{"formula": "Sr₂GaWO₆", "sg": "P2₁/c, monoclinic", "xc": "r²SCAN+U and HSE06", "electronic part of the relative permittivity (εel)": 4.45, "ionic part of the relative permittivity": 20.2, "index of refraction (n)": 2.11, "linear birefringence": 0.031, "below-gap reflectance": 0.127, "electronic dipole polarizability [Å³ per formula unit]": 15.5}
{"formula": "magnesium hexafluoroantimonate (MgSb₂F₁₂)", "sg": "C2, monoclinic", "xc": "HSE06 hybrid DFT", "electronic part of the relative permittivity (εel)": 2.08, "index of refraction (n)": 1.44, "linear birefringence": 0.007, "below-gap reflectance": 0.033, "electronic dipole polarizability [Å³ per formula unit]": 11.9}
{"formula": "Sr₂CrNbO₆", "sg": "C2/m, monoclinic", "xc": "r²SCAN+U and HSE06", "electronic part of the relative permittivity (εel)": 4.70, "ionic part of the relative permittivity": 18.5, "index of refraction (n)": 2.17, "linear birefringence": 0.010, "below-gap reflectance": 0.136, "electronic dipole polarizability [Å³ per formula unit]": 16.2}
{"formula": "Sr₂CaAsN", "sg": "P4/mmm, tetragonal", "xc": "HSE06 hybrid DFT", "electronic part of the relative permittivity (εel)": 7.61, "index of refraction (n)": 2.76, "linear birefringence": 0.166, "below-gap reflectance": 0.219, "electronic dipole polarizability [Å³ per formula unit]": 20.0}
{"formula": "A-site-ordered spinel CuGaCr₄S₈", "xc": "r²SCAN and HSE06", "electronic part of the relative permittivity (εel)": 8.16, "ionic part of the relative permittivity": 2.17, "index of refraction (n)": 2.86, "linear birefringence": 0.000, "below-gap reflectance": 0.232, "electronic dipole polarizability [Å³ per formula unit]": 41.3}
{"formula": "CaAs₂O₆", "sg": "P3̄1m, trigonal", "expt.": "refractive index 1.629 (at 589 nm, least principal value)", "xc": "r2SCAN meta-GGA", "electronic part of the relative permittivity (εel)": 3.35, "ionic part of the relative permittivity": 6.37, "index of refraction (n)": 1.83, "linear birefringence": 0.171, "below-gap reflectance": 0.086, "electronic dipole polarizability [Å³ per formula unit]": 10.8}
{"formula": "RbYS₂", "sg": "R3̄m, rhombohedral", "xc": "r²SCAN and r²SCAN+rVV10", "electronic part of the relative permittivity (εel)": 4.45, "ionic part of the relative permittivity": 6.15, "index of refraction (n)": 2.11, "linear birefringence": 0.206, "below-gap reflectance": 0.127, "electronic dipole polarizability [Å³ per formula unit]": 13.8}
{"formula": "AgSb2O6", "sg": "C2/m", "xc": "PBEsol+U", "electronic part of the relative permittivity (εel)": 9.45, "ionic part of the relative permittivity": 6.30, "index of refraction (n)": 3.07, "linear birefringence": 1.067, "below-gap reflectance": 0.259, "electronic dipole polarizability [Å³ per formula unit]": 20.4}
{"formula": "RbH₂PO₄·H₂O", "sg": "P2₁/c, monoclinic", "xc": "HSE06 hybrid DFT", "electronic part of the relative permittivity (εel)": 2.19, "index of refraction (n)": 1.48, "linear birefringence": 0.021, "below-gap reflectance": 0.037, "electronic dipole polarizability [Å³ per formula unit]": 8.63}
{"formula": "rubidium manganese tribromide (RbMnBr₃)", "sg": "P6₃cm, hexagonal", "xc": "HSE06 hybrid DFT", "electronic part of the relative permittivity (εel)": 3.17, "index of refraction (n)": 1.78, "linear birefringence": 0.057, "below-gap reflectance": 0.079, "electronic dipole polarizability [Å³ per formula unit]": 15.4}
{"formula": "barium metaantimonate (BaSb₂O₆)", "sg": "P3̄1m, trigonal", "xc": "HSE06 hybrid DFT", "electronic part of the relative permittivity (εel)": 3.13, "index of refraction (n)": 1.77, "linear birefringence": 0.129, "below-gap reflectance": 0.077, "electronic dipole polarizability [Å³ per formula unit]": 14.1}
{"formula": "MnFe₃O₅", "sg": "Cmcm, orthorhombic", "xc": "r²SCAN+U and HSE06", "electronic part of the relative permittivity (εel)": 6.08, "ionic part of the relative permittivity": 18.0, "index of refraction (n)": 2.47, "linear birefringence": 0.186, "below-gap reflectance": 0.179, "electronic dipole polarizability [Å³ per formula unit]": 13.8}